{"formula": "ordered AlSb0.5As0.5", "sg": "P-4m2, no. 115", "case": "interstitial Ta, atomically ordered alloy", "xc": "HSE06", "remark": "a lower state may be missing; this method missed its lab check on levels", "emission width at 300 K (hole capture at charge +1) [eV]": 0.22}
{"formula": "ordered Mg0.5Zn0.5Se", "sg": "P-4m2, no. 115", "case": "Sn on the Mg site, atomically ordered alloy", "xc": "HSE06", "emission width at 300 K (hole capture at charge +1) [eV]": 0.43}
{"formula": "rhombohedral YOF", "case": "interstitial Ar", "xc": "HSE06", "remark": "a lower state may be missing; the carriers may be the host's own; a charge may not be stable; this method missed its lab check on levels", "emission width at 300 K (electron capture at charge +1) [eV]": 0.69}
{"formula": "ordered Hf0.5Zr0.5O2", "sg": "Cmmm, no. 65", "case": "Ag on the Hf site", "xc": "HSE06", "emission width at 300 K (electron capture at charge -2) [eV]": 0.70}
{"formula": "ordered In0.25Al0.75As", "sg": "P-43m, no. 215", "case": "interstitial W, atomically ordered alloy", "xc": "HSE06", "remark": "a lower state may be missing; this method missed its lab check on levels", "emission width at 300 K (hole capture at charge 0) [eV]": 0.23}
{"formula": "ordered Mg0.125Zn0.875Se", "sg": "F-43m, no. 216", "case": "C on the Zn site, ordered alloy, 24g Wyckoff site, 4-fold Se coordination, average bond length 2.46 Å", "xc": "HSE06", "emission width at 300 K (hole capture at charge 0) [eV]": 0.50}
{"formula": "ordered Mg0.75Cd0.25Te", "sg": "P-43m, no. 215", "case": "Sb on the Te site, atomically ordered alloy", "xc": "DD-RSH-CAM", "remark": "this method missed its lab check on levels", "emission width at 300 K (electron capture at charge 0) [eV]": 0.37}